With r2SCAN, we obtain for the Sr 3d photoelectron line of Sr6CaMg5 [Cmmm] (reference: strontium, in space group 225) a BE relative to EF of 133.55 eV, a XPS binding energy shift of -0.65 eV, an initial-state shift of -0.60 eV and a final-state contribution to the CLS of -0.05 eV.
With r2SCAN + spin-orbit coupling, we obtain for electrons in half-Heusler NbRuSb [F-43m] (remark: The undoped crystal's own electrons and holes change the coefficient by 10 μV/K or more up to 10¹⁸ per cm³ at 600 K and up to 10¹⁹ at 900 K, and the second set's often at heavier doping and lower temperature too. Those values hang on the gap, and on giving electrons and holes the same relaxation time. HSE06 gives these bands a gap of 1.00 eV) a maximum PF/τ at 600 K with a Seebeck coefficient of at least 100 μV/K in magnitude of 20 ×10¹⁰ W/(m K² s).